DFT results

ωB97M-V/SMD//B3LYP-D4 predicts that the aqueous cleavage of the Si-Si bond of Si(SiH3)(PH2)(OH)-SiH3 (a cluster model of silicon with phosphorus) by OH⁻ (1 M etchant, 3 more waters treated explicitly, associative channel) (remark: this method missed its lab check; the change with temperature is unreliable) has an effective activation Gibbs energy at 80 °C (maximum rise above the lowest preceding minimum, reactants included) of 60.7 kJ/mol and a lg(k/s⁻¹) per bond from Eyring theory at 80 °C and c(etchant) = 1 mol/L of 3.9. ωB97M-V/SMD//B3LYP-D4 gives the Ge-Ge bond oxidation by aqueous H<sub>2</sub>O<sub>2</sub> in wet etching of germanium (modeled as a GeH(OH)<sub>2</sub>-GeH<sub>3</sub> cluster) (3 extra explicit H2O, [etchant] = 1 M, multistep oxidation pathway) (remark: this method missed its lab check; the change with temperature is unreliable; a lower path may exist; ωB97M-V's barriers for Ge and SiGe are far above those from measured etch rates) an effective activation Gibbs energy at 80 °C (maximum rise above the lowest preceding minimum, reactants included) of 151.1 kJ/mol and a lg(k/s⁻¹) per bond from Eyring theory at 80 °C and c(etchant) = 1 mol/L of -9.5.